DFT results

crystal; symmetry; system; functional; remark; result
(0 1 0) FeMnSc2CGe2 surface; Cm; slab thickness = 5.5 Å; BLYP; -; "density of states within about 0.2 eV of the Fermi energy 0.751 states/eV per atom; near-E_F spin polarization 3.71 %; largest local spin magnetic moment μ_spin 2.150 μ_B"
(1 1 0) ZnCuScMg surface; F-43m; slab thickness = 6.8 Å; HSE06 hybrid DFT; -; density of states within about 0.2 eV of the Fermi energy 0.465 states/eV per atom
(11-20) ZnPtBa surface; P-6m2; slab thickness = 8.8 Å; DFT (PBEsol); doubtful; density of states within about 0.2 eV of the Fermi energy 0.416 states/eV per atom
(1 1 0) RhMo2V3 surface; P4/mmm; slab thickness = 6.4 Å; r2SCAN+SOC; -; density of states within about 0.2 eV of the Fermi energy 1.059 states/eV per atom
Zr2MnCu; P4/mmm; -; BLYP; -; "density of states within about 0.2 eV of the Fermi energy 0.924 states/eV per atom; Fermi-surface average of v_F 3.469 10⁵ m/s"
(1 0 0) MoTi4HfN6 surface; C2/m; slab thickness = 9.1 Å; r2SCAN meta-GGA; -; density of states within about 0.2 eV of the Fermi energy 0.349 states/eV per atom
(10-11) Sn4Pt2Ir surface; R-3m; slab thickness = 10.9 Å; r2SCAN meta-GGA; -; density of states within about 0.2 eV of the Fermi energy 0.445 states/eV per atom
(10-10) Al3In2RhY3 surface; P-62m; slab thickness = 6.2 Å; DFT (PBEsol); doubtful; density of states within about 0.2 eV of the Fermi energy 1.005 states/eV per atom
(1 0 0) Ni2YbSi2 surface; I4/mmm; slab thickness = 7.8 Å; MS1; doubtful; density of states within about 0.2 eV of the Fermi energy 0.446 states/eV per atom
Al3Pd2PtZr3; P-62m; -; DFT (PBEsol); -; "density of states within about 0.2 eV of the Fermi energy 0.670 states/eV per atom; G_H 40.48 GPa; VRH Young's modulus 111.5 GPa; stiffness matrix element C11 212.3 GPa; stiffness matrix element C12 89.46 GPa; stiffness matrix element C13 150.3 GPa"
(0 1 0) Nb2ScB4 surface; Immm; slab thickness = 6.7 Å; HSE06 hybrid DFT; -; density of states within about 0.2 eV of the Fermi energy 0.460 states/eV per atom
GaZnPdRh; F-43m; -; HSE06 hybrid DFT; -; "density of states within about 0.2 eV of the Fermi energy 0.342 states/eV per atom; Fermi-surface average of v_F 6.445 10⁵ m/s"